| formula | space group | case | functional | result |
|---|---|---|---|---|
| BiGaO3 | Cm, No. 8 | - | HSE06 hybrid DFT | calculated smallest direct gap 3.90 eV |
| BaZr(BO3)2 | R-3c | - | DFT (PBE) | calculated VBM–CBM gap 4.3 eV |
| GaN2Cl3 | P6_3mc, No. 186 | - | r2SCAN+D4 | volumetric mass density 2.19 g/cm³; E_compound − E_competing phases 55 meV/atom |
| RbSiF5 | I4/mmm, No. 139 | - | r2SCAN+rVV10 | net magnetization 0.0 μB per atom |
| TiCl3 | P-1, No. 2 | bands: r2scan | r2SCAN meta-GGA | energy width W of the d bands nearest the Fermi level 0.78 eV; largest hopping integral in the frontier d bands 0.212 eV; frontier d-level spread 0.11 eV |
| CsZn4P3 | P4/mmm, No. 123 | start: r²SCAN | GW (G₀W₀@r2SCAN) | calculated VBM–CBM gap 1.0 eV |
| Li2CdAs2 | P6_3mc, No. 186 | - | r2SCAN+rVV10 | volume per atom 21 Å³ per atom |
| Ruddlesden-Popper Sr3Fe2O7 | - | - | r2SCAN meta-GGA | volumetric mass density 5.48 g/cm³; E_compound − E_competing phases -3 meV/atom; cohesive energy of the solid 5.31 eV atom⁻¹; Fermi-level density of states 0.12 per eV per atom |